Calculated properties

According to PBEsol, Nb2Rh2InSb in I-42d has a calculated electronic band gap of 0.3 eV.

At the HSE06 level, a (11-20) slab of rhombohedral NaYTl2Cl6 in R-3 (15.0 Å film) shows an E_surf of 0.2 J m⁻².

According to HSE06, neutral antisite In on the Mg sublattice (InMg) in monoclinic MgInF5 in C2/c (28-atom cell) has a calculated max. energy gap near E_F of 6.120 eV and a calculated ε(lowest unoccupied) − ε(highest occupied) of 0.000 eV.

At the HSE06 level, neutral antisite Sc on the In sublattice (ScIn) (site 3 of 3) in orthorhombic Sc3In5 in Cmmm (32-atom cell) shows an average DOS within approximately ±0.4 eV of the Fermi level of 0.498 states/eV per atom.